{"formula": "NbPdS4Se2Ta", "sg": "#8", "xc": "SevenNet-l3i5 (machine-learned potential)", "remark": "doubtful: it includes the strain energy of another functional's geometry", "ΔH_f [eV atom⁻¹]": -0.77}
{"formula": "AsBiO6Sc2", "sg": "#160", "xc": "DFT-PBEsol", "remark": "without LO-TO splitting", "ω_max(Γ) [cm^-1]": 738}